Calculated properties

[transition-state theory on ωB97M-V//r2SCAN+rVV10] a-SiO₂ with a surface OH coverage of 4.1 per nm², reaction O-H* + Si2Cl6 → O-Si(SiCl3)Cl2* + HCl, supercell area 1.45 nm², p_gas = 10 Pa (remark: r2SCAN+rVV10 missed its lab check on sticking probabilities; one patch of a glass that a learned potential made; the saddle may be that of another motion; the slab has a lower form): log10 of the net rate per site in s⁻¹ at 150 °C, ignoring competing reactions = -2.7, log10 of the net rate per site in s⁻¹ at 250 °C, ignoring competing reactions = -2.5, log10 of the net rate per site in s⁻¹ at 350 °C, ignoring competing reactions = -2.4, log10 of the net rate per site in s⁻¹ at 450 °C, ignoring competing reactions = -2.2